InZn₂Pd₄Zr (P4/mmm); r2SCAN; Vzz at the Zr nucleus 4.56 ×10²¹ V/m²; asymmetry parameter of the electric field gradient at Zr 0.00; magnitude of CQ(Zr) 19.4 MHz; Zr NQR frequency ν_NQR (highest line) 5.82 MHz; Vzz at the Pd nucleus 7.18 ×10²¹ V/m²; asymmetry parameter of the electric field gradient at Pd 0.00
ZnRh₃CaSi (P6̄m2); r2SCAN; Vzz at the Zn nucleus -5.04 ×10²¹ V/m²; asymmetry parameter of the electric field gradient at Zn 0.00; magnitude of CQ(Zn) 14.9 MHz; Zn NQR frequency ν_NQR (highest line) 4.46 MHz; Vzz at the Si nucleus -3.58 ×10²¹ V/m²; asymmetry parameter of the electric field gradient at Si 0.00
ZnPdLaGe₂ (I4̄m2); r2SCAN; Vzz at the La nucleus 1.74 ×10²¹ V/m²; asymmetry parameter of the electric field gradient at La 0.00; magnitude of CQ(La) 8.68 MHz; La NQR frequency ν_NQR (highest line) 1.86 MHz; Vzz at the Pd nucleus -2.83 ×10²¹ V/m²; asymmetry parameter of the electric field gradient at Pd 0.00
InCu₄Mg (F4̄3m); r2SCAN; Vzz at the Mg nucleus 0.00 ×10²¹ V/m²; Vzz at the Cu nucleus -6.40 ×10²¹ V/m²; asymmetry parameter of the electric field gradient at Cu 0.00; magnitude of CQ(Cu) 34.0 MHz; Cu NQR frequency ν_NQR (highest line) 17.0 MHz; Vzz at the In nucleus 0.00 ×10²¹ V/m²
Ga₄CuLa (Cmcm); r2SCAN; Vzz at the La nucleus -4.23 ×10²¹ V/m²; asymmetry parameter of the electric field gradient at La 0.78; magnitude of CQ(La) 21.1 MHz; La NQR frequency ν_NQR (highest line) 4.22 MHz; Vzz at the Cu nucleus 0.50 ×10²¹ V/m²; asymmetry parameter of the electric field gradient at Cu 0.39
PuIn₂Cl₆ (P2₁/c); r2SCAN+U; Vzz at the In nucleus -1.21 ×10²¹ V/m²; asymmetry parameter of the electric field gradient at In 0.71; magnitude of CQ(In) 22.6 MHz; In NQR frequency ν_NQR (highest line) 3.61 MHz
Cs6AuI2Br3 (C2/m); r2SCAN+rVV10; Vzz at the I nucleus -0.95 ×10²¹ V/m²; asymmetry parameter of the electric field gradient at I 0.98; magnitude of CQ(I) 15.9 MHz; I NQR frequency ν_NQR (highest line) 4.22 MHz
Sn₂Fe₂Sr (Pmmn); r2SCAN; Vzz at the Sr nucleus -1.83 ×10²¹ V/m²; asymmetry parameter of the electric field gradient at Sr 0.35; magnitude of CQ(Sr) 13.5 MHz; Sr NQR frequency ν_NQR (highest line) 2.22 MHz; Vzz at the Fe nucleus 4.40 ×10²¹ V/m²; asymmetry parameter of the electric field gradient at Fe 0.52
VFeEu₂O₆ (P2₁/c); r2SCAN+U; Vzz at the Fe nucleus 1.67 ×10²¹ V/m²; asymmetry parameter of the electric field gradient at Fe 0.27; Vzz at the V nucleus 5.57 ×10²¹ V/m²; asymmetry parameter of the electric field gradient at V 0.30; magnitude of CQ(V) 7.00 MHz; V NQR frequency ν_NQR (highest line) 1.49 MHz
Sn₄InAg₃Ca₂ (P4̄m2); r2SCAN; Vzz at the Ca nucleus 1.13 ×10²¹ V/m²; asymmetry parameter of the electric field gradient at Ca 0.30; magnitude of CQ(Ca) 1.12 MHz; Ca NQR frequency ν_NQR (highest line) 0.237 MHz; Vzz at the In nucleus -4.52 ×10²¹ V/m²; asymmetry parameter of the electric field gradient at In 0.00
PaNiCsTe₃ (P2₁/m); r2SCAN+rVV10; Vzz at the Cs nucleus -6.17 ×10²¹ V/m²; asymmetry parameter of the electric field gradient at Cs 0.73; magnitude of CQ(Cs) 0.511 MHz; Cs NQR frequency ν_NQR (highest line) 0.103 MHz; Vzz at the Ni nucleus 4.83 ×10²¹ V/m²; asymmetry parameter of the electric field gradient at Ni 0.56
Cd₃Na₂Br₈ (C2/m); r2SCAN+rVV10; Vzz at the Na nucleus 0.30 ×10²¹ V/m²; asymmetry parameter of the electric field gradient at Na 0.34; magnitude of CQ(Na) 0.767 MHz; Na NQR frequency ν_NQR (highest line) 0.391 MHz
CuAgLa₂O₂S₂ (P4̄m2); r2SCAN; Vzz at the Ag nucleus -0.27 ×10²¹ V/m²; asymmetry parameter of the electric field gradient at Ag 0.00; Vzz at the La nucleus 8.15 ×10²¹ V/m²; asymmetry parameter of the electric field gradient at La 0.03; magnitude of CQ(La) 40.6 MHz; La NQR frequency ν_NQR (highest line) 8.70 MHz
MgNiSn3 (Cmmm); r2SCAN; Vzz at the Mg nucleus 0.35 ×10²¹ V/m²; asymmetry parameter of the electric field gradient at Mg 0.30; magnitude of CQ(Mg) 1.67 MHz; Mg NQR frequency ν_NQR (highest line) 0.493 MHz; Vzz at the Ni nucleus -2.13 ×10²¹ V/m²; asymmetry parameter of the electric field gradient at Ni 0.25
Fe₆MgY₁₂ (Im3̄); r2SCAN; Vzz at the Y nucleus -5.61 ×10²¹ V/m²; asymmetry parameter of the electric field gradient at Y 0.07; Vzz at the Mg nucleus 0.00 ×10²¹ V/m²; Vzz at the Fe nucleus -4.72 ×10²¹ V/m²; asymmetry parameter of the electric field gradient at Fe 0.46
Zr2Ti5Co2Rh (P4/mbm); r2SCAN; Vzz at the Zr nucleus -5.39 ×10²¹ V/m²; asymmetry parameter of the electric field gradient at Zr 0.11; magnitude of CQ(Zr) 22.9 MHz; Zr NQR frequency ν_NQR (highest line) 6.86 MHz; Vzz at the Co nucleus 8.17 ×10²¹ V/m²; asymmetry parameter of the electric field gradient at Co 0.11